DFT results

optB86b-vdW predicts that Y3Pd2Cd [P4/mmm, tetragonal] has a calculated electronic band gap of 0.00 eV.

HSE06 hybrid DFT predicts that Fe2OTeCl2 [Pmmn, orthorhombic] (at 1 GPa) has a calculated electronic band gap of 0.00 eV.

HSE06 hybrid DFT gives URh2Si2 [Fmmm] a calculated electronic band gap of 0.00 eV.

GGA-PBEsol gives HoY2O4I [P4/mmm] (on the lattice of HoBi2O4I) a calculated electronic band gap of 0.62 eV.

HSE06 hybrid DFT predicts that TiAuAl [P63/mmc, hexagonal] (+1.5% biaxial strain in (10-10), no Poisson relaxation) has a calculated electronic band gap of 0.00 eV.

HSE06 hybrid DFT gives InGa5P2As4 [Pm, monoclinic] (+2.4% biaxial strain in (001), no Poisson relaxation) a calculated electronic band gap of 0.97 eV.

HSE06 hybrid DFT gives FeCo3 [P63/mmc] a calculated electronic band gap of 0.00 eV.

DFT-LDA predicts that C13H10N4Te5 [C2, monoclinic] (ε_biax = -1.5% in the (010) plane) has a calculated electronic band gap of 1.14 eV.

r2SCAN meta-GGA gives ThZrTiO6 [Cm, monoclinic] (uniaxial strain ∥ [100]: +1.6%) a calculated electronic band gap of 3.66 eV.

HSE06 hybrid DFT predicts that Ge3SeTe2 [Pmmn, orthorhombic] has a calculated electronic band gap of 0.62 eV.

GGA-PBEsol predicts that TiNb4 [C2/m] (-0.8% uniaxial strain along [100]) has a calculated electronic band gap of 0.00 eV.

PBEsol+SOC predicts that CsUZrTe5 [Pmma, orthorhombic] (+1.5% shear deformation between [001] and [010]) has a calculated electronic band gap of 0.00 eV.

PBEsol0 gives ordered In0.2Ga0.8P0.6Sb0.4 [Imm2, orthorhombic] (+1.6% axial strain along [001] at fixed cross-section) (remark: doubtful: the k-points may have missed a band edge, or a crossing of bands) a calculated electronic band gap of 1.23 eV.

GGA-PBEsol gives Co4PdCu [P-6, hexagonal] (uniaxial strain ∥ [11-20]: +1.6%) a calculated electronic band gap of 0.00 eV.

mBJ gives β-Y2Si2O7 [C2/m] a calculated electronic band gap of 6.77 eV.

HSE06 hybrid DFT gives Au3NiSn3 [R-3, rhombohedral] a calculated electronic band gap of 0.00 eV.